First-principles data

- amorphous InGaZnO4 generated with a cooling rate of 3 K/ps, Ga atom (with a share of the trapped electrons; neighbours O at 1.86 and 1.87 Å; nearest metal Ga at 2.56 Å; 3.53 Å from the defect) at an O vacancy holding one H (charge -1; as H on metal; the missing O was bonded to 1 Ga and 2 Zn; nearest metals Ga at 1.8 Å, Zn at 2.0 Å, Zn at 2.7 Å, Ga at 3.0 Å and Ga at 3.3 Å): r²SCAN (remark: not checked against measurements; a learned potential made the glass; metals trap two of the electrons, and in HSE06 such forms are almost never as stable as charge +1; includes a lasting rearrangement of the glass; without the cell's charged background, about 0.2 eV higher per unit of positive charge; with the core hole its sign may differ) initial-state Ga 1s core-level binding energy shift relative to the Ga average in the defect-free film 0.15 eV, change in the atom's initial-state Ga 1s binding energy on introducing the defect -0.03 eV